Simulation summary

crystal & symmetry & expt. & method & result \\
\hline
CsDySb$_{2}$Te$_{5}$ & Pnma & - & r2SCAN+rVV10 & crystal density 5.82 g cm⁻³; formation energy ΔE$_{cp}$ relative to the most competing phases 14 meV per atom \\
vanadium hydride VH$_{2}$ & I4/mmm & VH2 (Fm-3m): density 4.51 g/cm³, cohesive energy 3.42 eV per atom & r²SCAN & crystal density 4.44 g cm⁻³; formation energy ΔE$_{cp}$ relative to the most competing phases -97 meV per atom; cohesive energy per atom 3.39 eV atom⁻¹; total density of states (TDOS) at E$_{F}$ 0.41 per eV per atom \\
lutetium scandium gallium oxide Lu$_{2}$ScGa$_{3}$O$_{9}$ & P6$_{3}$cm & - & r²SCAN & crystal density 7.21 g cm⁻³; formation energy ΔE$_{cp}$ relative to the most competing phases 21 meV per atom; cohesive energy per atom 6.10 eV atom⁻¹ \\
Dy2Se3 & Pnma & - & r²SCAN & crystal density 7.63 g cm⁻³; formation energy ΔE$_{cp}$ relative to the most competing phases 30 meV per atom \\
TlBa$_{2}$PbTi$_{2}$Nb$_{2}$O$_{12}$ & P$\bar{4}$m2 & - & r²SCAN & crystal density 7.38 g cm⁻³; formation energy ΔE$_{cp}$ relative to the most competing phases 55 meV per atom; cohesive energy per atom 6.09 eV atom⁻¹; total density of states (TDOS) at E$_{F}$ 0.20 per eV per atom \\
NF$_{3}$ & P6$_{3}$ & - & r2SCAN+rVV10 & crystal density 2.05 g cm⁻³; cohesive energy per atom 2.43 eV atom⁻¹ \\
AlN & F-43m & AlN (P63mc): density 3.255 g/cm³ (ceramic, 98-99.8% purity), cohesive energy 5.79 eV per atom & r²SCAN & crystal density 3.26 g cm⁻³; formation energy ΔE$_{cp}$ relative to the most competing phases 24 meV per atom; cohesive energy per atom 5.80 eV atom⁻¹ \\
Ba2SrOs3Ir3B6 & I-4m2 & - & r²SCAN & crystal density 9.84 g cm⁻³; formation energy ΔE$_{cp}$ relative to the most competing phases 25 meV per atom; cohesive energy per atom 6.37 eV atom⁻¹; total density of states (TDOS) at E$_{F}$ 0.48 per eV per atom \\
platinum tin oxide PtSnO$_{4}$ & Cmmm & - & r²SCAN & crystal density 9.09 g cm⁻³; cohesive energy per atom 4.60 eV atom⁻¹ \\
mercury sulfide HgS$_{2}$ & Pnnm & - & r²SCAN & crystal density 5.74 g cm⁻³; cohesive energy per atom 2.16 eV atom⁻¹ \\
vanadium tungsten nitride V$_{3}$WN$_{4}$ & P$\bar{6}$m2 & - & r²SCAN & crystal density 9.12 g cm⁻³; formation energy ΔE$_{cp}$ relative to the most competing phases 16 meV per atom; cohesive energy per atom 6.26 eV atom⁻¹; total density of states (TDOS) at E$_{F}$ 0.31 per eV per atom \\
actinium tantalum oxide AcTaO$_{4}$ & P2$_{1}$/c & - & r²SCAN & crystal density 9.34 g cm⁻³; formation energy ΔE$_{cp}$ relative to the most competing phases 33 meV per atom; cohesive energy per atom 7.31 eV atom⁻¹ \\